Calculated properties

wurtzite aluminum nitride, nearest-neighbor Ca_Al–Sc_Al pair, charge 0, spin 1/2, about C1 symmetry, nucleus: N with 4 Al at 1.86 to 1.90 Å, 2.79 Å from the atom with the most spin; DFT-HSE06; a_iso(¹⁴N) 3.61 MHz; dipolar hyperfine coupling T of ¹⁴N (A∥ = A_iso + 2T) 3.16 MHz; ¹⁴N quadrupole coupling constant e²qQ/h 0.09 MHz; integrated spin magnetization in the atom's Voronoi volume 0.054 electrons; Ns↑ − Ns↓ in the atom's PAW sphere 0.002 electrons; atomic p spin population ρp (PAW sphere) 0.041 electrons
wurtzite gallium nitride (P63mc), nearest-neighbor Be_Ga–V_N pair, charge +1, spin 1/2, about C3v symmetry, nucleus: N with 4 Ga at 1.91 to 1.97 Å, 1.91 Å from the atom with the most spin, mean of 3 alike; PBEsol on HSE06 geometries (remark: this charge is never the stable one); a_iso(¹⁴N) 6.92 MHz; dipolar hyperfine coupling T of ¹⁴N (A∥ = A_iso + 2T) 1.85 MHz; ¹⁴N quadrupole coupling constant e²qQ/h 0.58 MHz; integrated spin magnetization in the atom's Voronoi volume 0.038 electrons